Simulation summary

BCCoSc [P4/nmm] by DFT (r2SCAN) → interband ε2 at 3 eV 12, interband ε2 at 5 eV 7.3
NaPaSe2 [R-3m] by r2SCAN+rVV10 → interband ε2 at 3 eV 2.1, interband ε2 at 5 eV 4.7
CsCu2Se2 [I4/mmm] by DFT (r2SCAN) → interband ε2 at 0.5 eV 14, interband ε2 at 0.75 eV 3.2, interband ε2 at 1 eV 0.47, interband ε2 at 1.25 eV 0.34, interband ε2 at 1.5 eV 0.26, interband ε2 at 2 eV 1.7
CoCrO4 [I41md] by r2SCAN+U → interband ε2 at 3 eV 6.1, interband ε2 at 5 eV 7.8